Within WC, Mg2Ga intermetallic (space group P-62m, hexagonal) is found to have a D(E) averaged from about 0.4 eV below to about 0.4 eV above E_F of 0.399 states/eV per atom. Sn substituting for Ge (3-fold site) in LaPtGe2 (space group P21/m) (1 in 16) was studied in HSE, where its D(E) averaged from about 0.4 eV below to about 0.4 eV above E_F equals 0.309 states/eV per atom.